[PBEsol] manganese on Co sites in the B20 CoSi(001) / Ti-terminated TiN(111) coincidence interface, solute coverage 1 atom per 1.15 nm², 6:15 coincidence cell, 0° rotation, TiN strained 1.5% and -2.4% (remark: not checked against measurements; an idealized interface, with no sites tried inside the TiN; the interface was relaxed in a higher electronic state): minimum segregation energy over all sites, relative to a substitutional site in bulk CoSi (negative if bound) = -0.20 eV